Calculations on ReO3Me adsorbed on α-cristobalite SiO2(101) with 4.9 single silanols per nm² (molecularly adsorbed at 0.61 per nm²) with r2SCAN+rVV10 yield a surface preparation energy (distortion to the adsorption geometry) of 0.20 eV, an adsorbate contribution to the deformation energy of 0.13 eV, an interaction energy of adsorbate and substrate frozen in their adsorbed geometries of -1.03 eV and a change in nonlocal dispersion energy on adsorption of -0.25 eV.

With r2SCAN+rVV10, we obtain for tBuOH adsorbed on fluorinated α-Al2O3(0001), with 15.3 bridging F per nm² (coverage 0.73 per nm², intact) a surface preparation energy (distortion to the adsorption geometry) of 0.03 eV, an adsorbate contribution to the deformation energy of 0.00 eV, an interaction energy of adsorbate and substrate frozen in their adsorbed geometries of -0.38 eV and a change in nonlocal dispersion energy on adsorption of -0.24 eV.

Calculations on Si(nPr)Cl3 adsorbed on amorphous HfO2 with 6.7 OH per nm² (coverage 0.84 per nm², intact) with r2SCAN+rVV10 (remark: one small patch, and a learned potential made the glass; at best metastable, as a reacted form is lower in r2SCAN+rVV10) yield a surface preparation energy (distortion to the adsorption geometry) of 0.02 eV, an adsorbate contribution to the deformation energy of 0.02 eV, an interaction energy of adsorbate and substrate frozen in their adsorbed geometries of -0.96 eV and a change in nonlocal dispersion energy on adsorption of -0.55 eV.

With r2SCAN+rVV10, we obtain for dicobalt hexacarbonyl tert-butylacetylene adsorbed on Si(110), with one H on each top Si atom (molecularly adsorbed at 0.60 per nm²) a surface preparation energy (distortion to the adsorption geometry) of 0.01 eV, an adsorbate contribution to the deformation energy of 0.00 eV, an interaction energy of adsorbate and substrate frozen in their adsorbed geometries of -0.67 eV and a change in nonlocal dispersion energy on adsorption of -0.54 eV.